Formula; System; Functional; Remark; Result
Si_3≡C• defect near the interface of SiO2 on the polar faces of 4H-SiC; 0.8 Å into the 4H-SiC from interface 2, the C face, (000-1), of 4H-SiC against SiO2, total charge 0, reaction: C• + H2S → C-SH + H; HISS; "one path at one site in one model; the bonds that change differ from those named; not checked against measurements"; "energy of the initial state with respect to the neutral dangling bond plus free H2S 0.43 eV; E_TS relative to neutral DB + H2S(g) 2.76 eV"
Si3≡Si• dangling bond near the HfSiO4/Si(001) interface; 0.6 Å into the Si from interface 1, the upper (001) face of Si against HfSiO4, total charge 0, reaction: Si• + H2S → Si-SH + H; RPBE; "one path at one site in one model; the released atom ends up bonded, not free; an end point may not be fully relaxed; the path dips below its start; not checked against measurements"; energy of the initial state with respect to the neutral dangling bond plus free H2S 1.39 eV